Computed values

Formula  Theory  Remark  Electron injection barrier [eV]  Hole injection barrier [eV]
monoclinic Pt3Si(10-1) on a CdSb-type ZnAs(010) substrate  r²SCAN+rVV10 with HSE06 band edges  this method failed a lab check: a barrier's change between two metals on one substrate  0.87  0.04